Simulation summary

monoclinic GePtRuSi [P21], biaxial ε_∥ = +3%, (010) plane by GGA-PBE (remark: doubtful) → shortest Ge nearest-neighbour distance 2.529 Å
tetragonal AsHgPZn2 [P4mm] by PBE+D3(BJ) → volume 21 Å^3/atom
hexagonal CrNb3S6 [P6322] by GGA-PBE → N(E) within ~0.4 eV of E_F 0.234 states/eV per atom, spin polarization P close to the Fermi level 64.30 %, highest spin moment of any atom 2.835 μ_B
monoclinic As2GaIn3P2 [Cm], biaxial ε_∥ = +3%, (001) plane by GGA-PBEsol → largest P–ligand distance in the first coordination shell 2.595 Å, lattice strain Δd/d_0 of the (001) planes -2.589 %